AlF2 adsorbate on the Al/Co-terminated CoAl(110) facet | r2SCAN+rVV10//rev-vdW-DF2 (remark: the same calculation in rev-vdW-DF2 missed its lab check; the slab's lower magnetic state isn't used) | E_f [reference phases: Al(s), HF(g), H2(g)] -4.35 eV
nickel monoaluminide (NiAl) in Pm-3m, #221, cleavage fracture on (110) planes, separated between two adjacent mixed Ni–Al layers, originally 2.02 Å apart | r²SCAN | decohesion energy without relaxation at a separation of 0.15 Å beyond the equilibrium interplanar spacing 0.128 J/m2 | decohesion energy without relaxation at a separation of 0.3 Å beyond the equilibrium interplanar spacing 0.430 J/m2 | decohesion energy without relaxation at a separation of 0.45 Å beyond the equilibrium interplanar spacing 0.821 J/m2 | decohesion energy without relaxation at a separation of 0.52 Å beyond the equilibrium interplanar spacing 1.015 J/m2 | decohesion energy without relaxation at a separation of 0.6 Å beyond the equilibrium interplanar spacing 1.237 J/m2 | decohesion energy without relaxation at a separation of 0.8 Å beyond the equilibrium interplanar spacing 1.771 J/m2
(111) surface of brookite (Pbca) TiO2, long axis a, with water at a chemical potential of -1.0 eV from a free molecule's energy at 0 K, lowest termination found | r2SCAN+rVV10 (remark: not checked against measurements) | surface energy 1.22 J/m² | water coverage 0 H2O per nm²
Al(CH3)I2 adsorbed on Al-terminated γ-TiAl(110) | rev-vdW-DF2 (remark: some starts fell apart, so it may be short-lived) | change in zero-point energy upon adsorption 0 eV | sum of net atomic Bader charges over the adsorbate -1.03 e | adsorption-induced work function change at a coverage of one adsorbate per 1.37 nm² 0.47 eV | highest harmonic vibrational frequency of the adsorbate 3019 cm^-1
the reaction Al(CH3)ClF* → Al(CH3)F* + Cl* on Al-terminated RuAl(100) | rev-vdW-DF2 (remark: this method puts whole depositions too far uphill) | ΔE_rxn (species adsorbed separately) 0.57 eV
bare Cu(100), ordered monolayer of the phosphonic acid C6H7O3P (R-PO(OH)2 → RPO3* + H2, R = phenyl), 5.26 molecules per nm², 2 per cell | rev-vdW-DF2 (remark: this kind of calculation missed its lab check) | molecular layer thickness, taken as the vertical distance from the uncoated surface's top atom to the layer's top atom, H not counted 6.9 Å
one Re atom on free-standing pristine graphene | r2SCAN+rVV10 (remark: this method missed its lab check) | lowest-energy-site energy with respect to bulk rhenium 7.80 eV | transition-state energy for passing through the sheet, relative to bulk Re 13.50 eV
isolated neutral Cl–Co atom pair, lowest-lying state found, measured from the free-atom dissociation limit | scalar-relativistic PBE0 (remark: not checked against measurements) | V(r = 0.5 Å) 879.7 eV | V(r = 0.6 Å) 503.8 eV | V(r = 0.7 Å) 277.6 eV | V(r = 0.8 Å) 155.9 eV | V(r = 0.9 Å) 92.43 eV | V(r = 1 Å) 57.77 eV
extra H atom at an interstitial site near the amorphous Al2O3/amorphous In3GaZn2O8 interface, 2.8 Å deep in the amorphous In3GaZn2O8 measured from interface #1, number of bonds: 1 to O for charge +1 e, 1 to In and 1 to Zn for charge -1 e | TASK (remark: one site in one model; shallow levels aren't counted; its depth differs with its charge) | thermodynamically stable charge state for all Fermi levels in the gap of amorphous In3GaZn2O8 1 e
bare (0001)-oriented ruthenium surface, N atom (in C6H18N3Si; bonded to 2 C and Si) of reacted SiH(NMe2)3 (split into C6H18N3Si (on Ru) and H (on Ru)), adsorbed at a surface density of 0.99 × 10¹⁴ per cm² | RPBE ΔSCF on r2SCAN+rVV10 geometries (remark: its lab check passed, but had no case like this; other products may be lower; the hole is probably overscreened in this small cell) | N 1s XPS peak position on a Fermi-referenced binding-energy scale calibrated with one measured line 398.42 eV
m-phase HfO2(001) contacted on both sides by Ti3AlC(001), interstitial O (4.1 Å into the electrode from the electrode's outer plane; nearest its centre are O at 0.0 Å, Al at 1.8 Å and Ti at 2.0 Å) in a stack | PBEsol on r2SCAN geometries (remark: atoms' shifts narrowly missed their lab check; one small model of the interface; the stack's own moments are left out) | defect-induced initial-state Al 2p core-level shift for one atom 1.8 Å from the defect center 0.41 eV | defect-induced ΔEB(Ti 2p) (initial state, averaged over 2 atoms 2.0 Å from the defect center) 0.17 eV | defect-induced ΔEB(Ti 2p) (initial state, averaged over 2 atoms 2.1 Å from the defect center) 0.23 eV | defect-induced initial-state Al 2p core-level shift for one atom 2.7 Å from the defect center 0.06 eV | defect-induced initial-state C 1s core-level shift for one atom 2.9 Å from the defect center 0.04 eV | defect-induced ΔEB(C 1s) (initial state, averaged over 3 atoms 3.0 Å from the defect center) 0.05 eV
amorphous ternary oxide containing indium and zinc in a mole ratio of 1 to 5, O atom (bonded to 4 Zn; 2.38 Å from the defect) at interstitial H (charge +1; as a hydroxyl; nearest metals Zn at 2.3 Å, Zn at 2.4 Å, Zn at 2.4 Å, Zn at 2.5 Å and Zn at 2.9 Å) | HSE06 on r2SCAN geometries (remark: such values missed their lab check; a learned potential made the glass; includes a lasting rearrangement of the glass; the sign means little, as η is near 1) | ¹⁷O quadrupole coupling constant (C_Q) -2.01 MHz